Computed values

We ran DFT-PBEsol on intermetallic MnFe$_{3}$Pt$_{2}$Pd$_{2}$ [Pmmm, #47] (+2.4% [100] uniaxial strain) and found that its longest center-to-vertex distance in the Mn coordination polyhedron is 2.679 Å. When NaLiMn3O6 [C2] (+3% uniaxial strain along [100]) is calculated with DFT-PBEsol, the longest center-to-vertex distance in the Mn coordination polyhedron is 2.249 Å and the mean transverse normal strain is -0.519 %. We ran DFT-PBEsol on CrMn$_{2}$Ni$_{3}$P$_{3}$ (chromium manganese nickel phosphide) [Amm2, #38] (-2% equibiaxial strain in (010)) and found that its longest center-to-vertex distance in the Mn coordination polyhedron is 2.650 Å and its ε$_{⊥}$ (normal to the (010) plane) is 2.545 %. We ran DFT-PBEsol on intermetallic MnFe$_{5}$ [P2/m, #10] (-0.5% equibiaxial strain in (010)) and found that its longest center-to-vertex distance in the Mn coordination polyhedron is 2.413 Å and its ε$_{⊥}$ (normal to the (010) plane) is 0.351 %. We ran DFT-PBEsol on intermetallic MnFe$_{2}$Ni$_{9}$ [Cmmm, #65] (under 3 GPa pressure) and found that its longest center-to-vertex distance in the Mn coordination polyhedron is 2.483 Å and its ΔV/V is -1.331 %. We ran DFT-PBEsol on MnFePtCo [Pmmm] (+0.5% biaxial strain in the (100) plane) and found that its longest center-to-vertex distance in the Mn coordination polyhedron is 2.599 Å. We ran DFT-PBEsol on intermetallic MnFeCoNi$_{5}$ [Pmm2, #25] (+0.5% equibiaxial strain in (001)) and found that its longest center-to-vertex distance in the Mn coordination polyhedron is 2.499 Å and its ε$_{⊥}$ (normal to the (001) plane) is -0.597 %. When LiMnRhO$_{4}$ (lithium manganese rhodium oxide) [Imma, #74] (-2% [100] uniaxial strain) is calculated with DFT-PBEsol, the longest center-to-vertex distance in the Mn coordination polyhedron is 1.911 Å and the mean transverse normal strain is 0.533 %. When manganese diiodide [C2/m, #12] (+1.2% [010] uniaxial strain) is calculated with rev-vdW-DF2, the longest center-to-vertex distance in the Mn coordination polyhedron is 2.888 Å and the mean transverse normal strain is -0.314 %. We ran DFT-PBEsol on MnCoPdNi [Pmm2] (+3% biaxial strain in the (001) plane) and found that its longest center-to-vertex distance in the Mn coordination polyhedron is 2.715 Å and its ε$_{⊥}$ (normal to the (001) plane) is -1.844 %. When MnNi$_{2}$Ge$_{2}$ (manganese nickel germanide) [Cmcm, #63] (-2% equibiaxial strain in (100)) is calculated with DFT (LDA) (remark: doubtful), the longest center-to-vertex distance in the Mn coordination polyhedron is 2.694 Å and the ε$_{⊥}$ (normal to the (100) plane) is 1.902 %. When intermetallic MnFe$_{4}$Ni$_{11}$ [Cm, #8] (-1.2% equibiaxial strain in (010)) is calculated with DFT-PBE, the longest center-to-vertex distance in the Mn coordination polyhedron is 2.559 Å and the ε$_{⊥}$ (normal to the (010) plane) is 1.415 %. We ran DFT-PBE on CaMnSnO$_{4}$ (calcium manganese tin oxide) [Imma, #74] (+1% [100] uniaxial strain) and found that its longest center-to-vertex distance in the Mn coordination polyhedron is 2.311 Å and its mean transverse normal strain is -0.334 %. We ran DFT-PBEsol on intermetallic Mn$_{2}$CoNi [Pmmm, #47] (+1% equibiaxial strain in (001)) (remark: doubtful) and found that its longest center-to-vertex distance in the Mn coordination polyhedron is 2.498 Å. When MnCu$_{7}$Sb$_{4}$ (manganese copper antimonide) [Amm2, #38] (-1% [001] uniaxial strain) is calculated with DFT-PBE, the longest center-to-vertex distance in the Mn coordination polyhedron is 2.877 Å and the mean transverse normal strain is 0.401 %. We ran DFT-PBE on MnHgSe$_{2}$ (manganese mercury selenide) [Cm, #8] (+1% [001] uniaxial strain) and found that its longest center-to-vertex distance in the Mn coordination polyhedron is 2.576 Å and its mean transverse normal strain is -0.352 %. When NbMnB4 [Pmmm] is calculated with DFT-PBEsol, the longest center-to-vertex distance in the Mn coordination polyhedron is 2.350 Å. We ran DFT-PBE on intermetallic Mn$_{2}$IrCu [Pmmm, #47] (+1.2% [100] uniaxial strain) and found that its longest center-to-vertex distance in the Mn coordination polyhedron is 2.757 Å and its mean transverse normal strain is -0.262 %. We ran DFT-PBEsol on Mn3Ga [Pm] (+0.75% biaxial strain in the (001) plane) and found that its longest center-to-vertex distance in the Mn coordination polyhedron is 2.647 Å and its ε$_{⊥}$ (normal to the (001) plane) is -0.319 %. We ran DFT-PBE on Mn$_{2}$AlSb (manganese aluminum antimonide) [P2$_{1}$, #4] (+0.8% equibiaxial strain in (100)) and found that its longest center-to-vertex distance in the Mn coordination polyhedron is 3.164 Å and its ε$_{⊥}$ (normal to the (100) plane) is -0.611 %. We ran DFT (r2SCAN) on Ruddlesden–Popper Ca$_{3}$Mn$_{2}$O$_{7}$ [Cmc2$_{1}$, #36] (+3% [001] uniaxial strain) and found that its longest center-to-vertex distance in the Mn coordination polyhedron is 1.919 Å and its mean transverse normal strain is -0.813 %. We ran DFT-PBE on BiMn$_{2}$VO$_{7}$ (bismuth manganese vanadium oxide) [Cm, #8] (+1% equibiaxial strain in (001)) and found that its longest center-to-vertex distance in the Mn coordination polyhedron is 2.151 Å and its ε$_{⊥}$ (normal to the (001) plane) is -0.696 %. When intermetallic Mn$_{2}$Fe$_{3}$ [Fmmm, #69] (-1.2% [010] uniaxial strain) is calculated with DFT-PBEsol, the longest center-to-vertex distance in the Mn coordination polyhedron is 2.429 Å and the mean transverse normal strain is 0.393 %. When manganese monotelluride [P6$_{3}$/mmc, #194] ((11$\bar{2}$0)-plane biaxial strain: +3%, cell clamped out of plane) is calculated with DFT-PBEsol (remark: doubtful), the longest center-to-vertex distance in the Mn coordination polyhedron is 3.188 Å. We ran DFT-PBEsol on MnPtTe$_{2}$ (manganese platinum telluride) [Pmma, #51] (-1% [100] uniaxial strain) and found that its longest center-to-vertex distance in the Mn coordination polyhedron is 2.738 Å and its mean transverse normal strain is 0.211 %.